First-principles data

MgScCo3Ni (R3m) / PET-OMat-S (machine-learned potential) / VRH shear modulus G: 58.64 GPa / E_VRH: 152.0 GPa / maximum phonon frequency at Γ (simulation cell): 327.1 1/cm / mixing energy relative to MgScNi4 and MgScCo4 in the F-43m structure: 1.567 meV/atom / VRH Poisson's ratio: 0.296 / polycrystalline longitudinal elastic wave velocity v_l: 5.678 km s⁻¹
ZnPb5Se6 (C2/m) / GGA-PBEsol / VRH shear modulus G: 19.55 GPa / E_VRH: 52.08 GPa / VRH Poisson's ratio: 0.332 / polycrystalline longitudinal elastic wave velocity v_l: 3.085 km s⁻¹ / transverse elastic wave velocity in the polycrystal: 1.548 km s⁻¹
CsLiMgTe2 (C2/m) / GGA-PBEsol / VRH shear modulus G: 11.24 GPa / E_VRH: 28.43 GPa / VRH Poisson's ratio: 0.265 / polycrystalline longitudinal elastic wave velocity v_l: 2.920 km s⁻¹ / transverse elastic wave velocity in the polycrystal: 1.651 km s⁻¹
Na2ThAs2 (P-3m1) / GGA-PBEsol / VRH shear modulus G: 27.76 GPa / E_VRH: 69.02 GPa / elastic modulus C11: 95.72 GPa / elastic modulus C12: 29.06 GPa / elastic modulus C13: 27.56 GPa
Mg3Hf5ZrN3 (Cm) / PET-OMAD-S (machine-learned potential) / VRH shear modulus G: 61.79 GPa / E_VRH: 154.8 GPa / maximum phonon frequency at Γ (simulation cell): 525.2 1/cm / VRH Poisson's ratio: 0.253 / polycrystalline longitudinal elastic wave velocity v_l: 4.551 km s⁻¹ / transverse elastic wave velocity in the polycrystal: 2.617 km s⁻¹
Pb7SSe5Te (R3m) / GGA-PBEsol / VRH shear modulus G: 29.84 GPa / E_VRH: 75.41 GPa / elastic modulus C11: 91.35 GPa / elastic modulus C12: 26.98 GPa / elastic modulus C13: 41.53 GPa
Sr4As2BrI (R-3m) / PET-OMat-S (machine-learned potential) / VRH shear modulus G: 15.45 GPa / E_VRH: 38.51 GPa / elastic modulus C11: 53.26 GPa / elastic modulus C12: 15.33 GPa / elastic modulus C13: 14.33 GPa / elastic modulus C33: 36.95 GPa
NiO2F (C222_1) / PET-OMat-S (machine-learned potential) / VRH shear modulus G: 30.17 GPa / E_VRH: 78.50 GPa / VRH Poisson's ratio: 0.301 / polycrystalline longitudinal elastic wave velocity v_l: 5.000 km s⁻¹ / transverse elastic wave velocity in the polycrystal: 2.668 km s⁻¹ / Θ_D (elastic): 402.2 K